r²SCAN run on orthorhombic Ca₂Pd₂Ag (Immm) finished: r2SCAN resistivity of a square wire of width 8 nm at 300 K = 22.3 μΩ-cm
PBE run on cubic Li₂YbIn (Fm3̄m) finished: ΔHf = -0.3 eV/atom